Computed values

HSE06 hybrid DFT run on Ge_2O≡Ge• dangling bond with added NH2, near the Al2O3/Ge(001) interface, interface 1 (Al2O3 on the upper Ge(001) face), 0.8 Å into the Ge (remark: one site in one model; shallow levels aren't counted; a lower structure may be missing; the passivant also bonds to other atoms) finished: stable defect charge state q from VBM to CBM of Ge = 0.00 e
r2SCAN meta-GGA run on SH-decorated Ge dangling bond with three Ge back-bonds near the HfO2/Ge(001) interface, bottom interface Ge(001)/HfO2, no. 2, 0.6 Å on the Ge side (remark: one site in one model; shallow levels aren't counted; a lower structure may be missing; the passivant also bonds to other atoms; includes a wider rearrangement of the stack; a nearby site is lower; a lower state of another sort isn't counted; its depth differs with its charge) finished: stable defect charge state q from VBM to CBM of Ge = 0.00 e